Computed values

Cs3RbS2 (P-4m2) by PBE0-1/3 => calculated smallest direct gap 4.086 eV
GaN (R3m, No. 160), at 7.5 GPa by hybrid DFT (HSE06) => calculated smallest direct gap 3.345 eV; vs expt.: GaN (hexagonal, P63mc) at ambient pressure: band gap = 3.5 eV (0 K)